We ran r2SCAN+rVV10 on Ru5Ni [P4/mmm] and found that its density of states within about 0.2 eV of the Fermi level is 1.210 states/eV per atom. We ran HSE06+D3 on AsOF [P-1] (at 4 GPa) and found that its volume is 13.2 Å³/atom.